Calculations on rhombohedral ordered Hf0.2Zr0.8Se2 (R-3m, #166) with MACE-MPA-0 (machine-learned potential) yield a mean atomic volume of 23.7 Å³/atom. Calculations on Pb3Hg3Zn2Se8 (Cmm2) with LDA yield a mean atomic volume of 30.0 Å³/atom. Calculations on BaLaFe2O6 (Fm-3m) with SevenNet-l3i5 (machine-learned potential) yield a mean atomic volume of 12.6 Å³/atom. Calculations on NiAs-type BiNi (P6_3/mmc, #194) (-1% uniaxial strain along [0001]) with optB88-vdW yield a mean atomic volume of 19.9 Å³/atom. Calculations on tetragonal ordered W0.75Mo0.25Ge0.25Si1.75 (I4mm, #107) (-3% biaxial strain in the (110) plane) with PBE yield a mean atomic volume of 13.3 Å³/atom. Calculations on trigonal HfS6SnSr2 (P-3m1, #164) with PBEsol yield a mean atomic volume of 23.7 Å³/atom. With PET-OMat-S (machine-learned potential), we obtain for orthorhombic ordered Sc0.5Al0.5N (Pna2_1, #33) a mean atomic volume of 12.4 Å³/atom. Calculations on orthorhombic AgCuMg (Imma, #74) (-1% uniaxial strain along [010]) with PET-OMAD-S (machine-learned potential) yield a mean atomic volume of 16.2 Å³/atom. Calculations on monoclinic ordered In0.5Ga1.5O3 (Cm, #8) with SevenNet-l3i5 (machine-learned potential) yield a mean atomic volume of 11.9 Å³/atom. With MACE-MPA-0 (machine-learned potential), we obtain for hexagonal CuMgO2 (P-6m2, #187) a mean atomic volume of 11.2 Å³/atom. Calculations on rhombohedral AlFeLa2O6 (R-3, #148) (-3% biaxial strain in the (0001) plane) with PBEsol yield a mean atomic volume of 10.4 Å³/atom. Calculations on rhombohedral AuCoSi4 (R-3m, #166) (+1.6% biaxial strain in the (10-10) plane) with PBE yield a mean atomic volume of 15.6 Å³/atom.